Computed values

Compound	Case	Functional	Remark	Shortest bond length B-Cl [Å]	Longest bond length B-Cl [Å]	Shortest bond length B-O (to the surface) [Å]	Longest bond length B-O (to the surface) [Å]	Height above the adsorbate-free surface's top heavy atom [Å]
bare β-Ga2O3(010)	B atom (in BCl2; bonded to 2 Cl, and to 2 O of the surface) of reacted BCl3 (split into BCl2 (on Ga and O) and Cl (on Ga)), coverage 0.73 per nm²	r2SCAN+rVV10	the surface is metastable, as it has a lower form; other products may be lower	1.81	1.99	1.44	1.49	0.9